Calculated properties

Crystal  Symmetry  Case  Theory  Remark  Result  expt.
BaPd2Bi2  P4/mmm  -  GGA-PBEsol  -  bulk modulus 59 GPa  -
alpha-trimagnesium dibismuthide  -  -  PBE+D3(BJ)  -  calculated band gap 0.00 eV  Mg3Bi2 (amorphous): optical gap 0.15 eV (film, possibly lowered by composition fluctuations, optical measurements)
monoclinic ordered Cd$_{0.5}$Zn$_{0.5}$Cl$_{2}$  C2/m, monoclinic  +3% shear deformation between [010] and [001]  PBEsol+D3(BJ)  -  calculated smallest direct gap 3.968 eV  -
trigonal ordered In$_{0.75}$Ga$_{0.25}$N  P3m1, trigonal  constrained to the In$_{3}$ScN$_{4}$ lattice  r²SCAN+rVV10  -  calculated smallest direct gap 0.158 eV  -
Bi1 Sb1 Te3  -  sheet  RPBE  without LO-TO splitting  top optical phonon 162 cm-1  -
rhombohedral ordered Hf$_{0.5}$Zr$_{0.5}$C  R$\bar{3}$m, rhombohedral  +2.4% equibiaxial strain in (11$\bar{2}$0)  LDA  -  density of states within about 0.2 eV of the Fermi level 0.153 states/eV per atom; mean Fermi velocity 5.858 10⁵ m/s  -
monoclinic Mo5 Nb2 Ti1  Cm, monoclinic  -  r²SCAN  -  energy of formation -0.10 eV/atom  -
monoclinic Ge1 P4 Si1 Zn2  Pc, monoclinic  -  LDA  -  hole mass (harmonic mean over directions) 0.301 m_e  -
ScAlO3  R3c  +3.6% uniaxial strain along [11-20], other dimensions held  GGA-PBE  doubtful  mean electron mass 2.87 m_e  -
orthorhombic silicon(IV) selenide  Ibam, orthorhombic  under biaxial strain of +1.5% in the (001) plane, other dimensions fixed  r²SCAN+rVV10  -  hole mass (harmonic mean over directions) 1.378 m_e; energy relative to the unstrained cell 0.600 meV/atom; mean in-plane stress, positive in tension 0.340 GPa  -
monoclinic Ba2 Bi2 O5  P2$_{1}$/c, monoclinic  +1.2% equibiaxial strain in (001)  GGA-PBE  -  energy relative to the unstrained cell 1.490 meV/atom; mean in-plane stress, positive in tension 1.137 GPa  -
Sr2TiSnO6  P4/mmm  -  SCAN  -  calculated band gap 2.32 eV  -
orthorhombic MgSiN2  Pna21  -  GGA-PBEsol  -  volume 10.7 Å³/atom  -
orthorhombic ordered Ta$_{0.5}$Nb$_{0.5}$P  Imm2, orthorhombic  -  PET-OMat-S (machine-learned potential)  -  lowest optical phonon at the zone centre (negative if imaginary) 155.7 cm⁻¹  -
monoclinic elemental silicon  C2/m, monoclinic  +1.6% equibiaxial strain in (001)  r²SCAN  without LO-TO splitting  top optical phonon 535 cm-1  unstrained Si (diamond, Fd-3m): highest zone-centre phonon 520.2 cm⁻¹ (single crystal, 298 K, Raman scattering)
trigonal Hg1 Mg2 Se3  P$\bar{3}$m1, trigonal  -  GGA-PBE  -  volume 22.3 Å³/atom  -
orthorhombic Hf2 O8 Ti1 Zr1  Pmm2, orthorhombic  at 1.5 GPa  GGA-PBEsol  -  calculated band gap 2.70 eV  -
Mo1 S4 Zr1  -  sheet  GFN1-xTB (tight binding)  -  calculated smallest direct gap 0.271 eV  -
monoclinic As1 Cu2 Mn2 Sb1  P2$_{1}$/m, monoclinic  under uniaxial strain of -4.5% in the [100] direction  GGA-PBE  -  density of states within about 0.4 eV of the Fermi level 0.566 states/eV per atom; spin polarisation near the Fermi level -31.86 %; largest spin moment on one atom 3.519 μB; energy relative to the unstrained cell 10.48 meV/atom; uniaxial stress, positive in tension -4.630 GPa  -
Ti5SnN6  C2/m  +4.5% biaxial strain in the (001) plane  r²SCAN  -  calculated band gap 0.00 eV  -
orthorhombic Cd1 O2 Sn1  Imma, orthorhombic  constrained to the SnZnO$_{2}$ lattice  rev-vdW-DF2  -  calculated band gap 0.26 eV  -
ilmenite-type zinc tin trioxide  -  -  MACE-MPA-0 (machine-learned potential)  -  volume 11.9 Å³/atom  -
trigonal C2 Si1 Ti1  P3m1, trigonal  +1% equibiaxial strain in (0001)  MACE-MPA-0+D3(BJ) (machine-learned potential)  -  volume 11.8 Å³/atom  -
CrTiN2  P63/mmc  -  MACE-MPA-0 (machine-learned potential)  -  elastic constant C44 83.38 GPa; Poisson's ratio (Hill average) 0.302; longitudinal speed of sound in a polycrystal 7.857 km/s; transverse speed of sound in a polycrystal 4.183 km/s; elastic Debye temperature 666.9 K  -